{"formula": "Al1 Sc1", "sg": "Pm3̄m, No. 221", "case": "vacancy-mediated migration of Mn, Sc-site species + V_Sc pair, chemical-potential range cut off by elemental precipitation or spontaneous vacancies, stability against other compounds not imposed", "xc": "r2SCAN meta-GGA", "remark": "this method missed its lab check; the whole cell distorts, so it may depend on the cell's size; an upper bound; diffusion in real samples may be far faster", "activation energy of diffusion with equilibrium vacancies, Sc-rich [eV]": 2.82, "activation energy of diffusion with equilibrium vacancies, Al-rich [eV]": 1.84}
{"formula": "V2N", "sg": "P-31m", "case": "Au migration by the vacancy mechanism, on V's site, paired with a vacancy of V, rich limits set by the pure elements or spontaneous vacancies, ignoring other compounds", "xc": "r2SCAN meta-GGA", "remark": "this method missed its lab check; diffusion in real samples may be far faster", "activation energy of diffusion with equilibrium vacancies, V-rich [eV]": 4.82, "activation energy of diffusion with equilibrium vacancies, N-rich [eV]": 3.18}
{"formula": "RuTi", "sg": "Pm-3m", "case": "Os migration by the vacancy mechanism, on Ti's site, paired with a vacancy of Ti, rich limits set by the pure elements or spontaneous vacancies, ignoring other compounds", "xc": "PBEsol on r2SCAN geometries", "remark": "the same calculation in r2SCAN missed its lab check; may not be converged with the cell's size; an upper bound; diffusion in real samples may be far faster", "activation energy of diffusion with equilibrium vacancies, Ru-rich [eV]": 4.95, "activation energy of diffusion with equilibrium vacancies, Ti-rich [eV]": 6.46}
{"formula": "Al3 Ni2", "sg": "P3̄m1, No. 164", "case": "vacancy-mediated migration of Ag, Al-site species + V_Al pair, chemical-potential range cut off by elemental precipitation or spontaneous vacancies, stability against other compounds not imposed", "xc": "optB86b-vdW on r2SCAN geometries", "remark": "the same calculation in r2SCAN missed its lab check; an upper bound; diffusion in real samples may be far faster", "activation energy of diffusion with equilibrium vacancies, Ni-rich [eV]": 2.55, "activation energy of diffusion with equilibrium vacancies, Al-rich [eV]": 3.58}
{"formula": "Si2 Zr1", "sg": "Cmcm, No. 63", "case": "vacancy-mediated migration of Au, replacing Zr, paired with a vacancy on the Zr sublattice, axis lengths c < a < b, element-rich limits from the pure elements or spontaneous vacancy formation, ignoring other compounds", "xc": "optB86b-vdW on r2SCAN geometries", "remark": "the same calculation in r2SCAN missed its lab check; diffusion in real samples may be far faster", "activation energy of diffusion with equilibrium vacancies, Zr-rich [eV]": 6.86, "activation energy of diffusion with equilibrium vacancies, Si-rich [eV]": 4.85}
{"formula": "HfN", "sg": "Fm-3m", "case": "Rh migration by the vacancy mechanism, on N's site, paired with a vacancy of N, rich limits set by the pure elements or spontaneous vacancies, ignoring other compounds", "xc": "RPBE on r2SCAN geometries", "remark": "the same calculation in r2SCAN missed its lab check; diffusion in real samples may be far faster", "activation energy of diffusion with equilibrium vacancies, Hf-rich [eV]": 2.96, "activation energy of diffusion with equilibrium vacancies, N-rich [eV]": 3.73}
{"formula": "Al1 Mo3", "sg": "Pm3̄n, No. 223", "case": "vacancy-mediated migration of Nb, Mo-site species + V_Mo pair, chemical-potential range cut off by elemental precipitation or spontaneous vacancies, stability against other compounds not imposed", "xc": "PBEsol on r2SCAN geometries", "remark": "the same calculation in r2SCAN missed its lab check; an upper bound; diffusion in real samples may be far faster", "activation energy of diffusion with equilibrium vacancies, Mo-rich [eV]": 6.79, "activation energy of diffusion with equilibrium vacancies, Al-rich [eV]": 6.48}
{"formula": "Al2 Pt1", "sg": "Fm3̄m, No. 225", "case": "vacancy-mediated migration of Mn, Al-site species + V_Al pair, chemical-potential range cut off by elemental precipitation or spontaneous vacancies, stability against other compounds not imposed", "xc": "PBEsol on r2SCAN geometries", "remark": "the same calculation in r2SCAN missed its lab check; diffusion in real samples may be far faster", "activation energy of diffusion with equilibrium vacancies, Pt-rich [eV]": 2.13, "activation energy of diffusion with equilibrium vacancies, Al-rich [eV]": 3.43}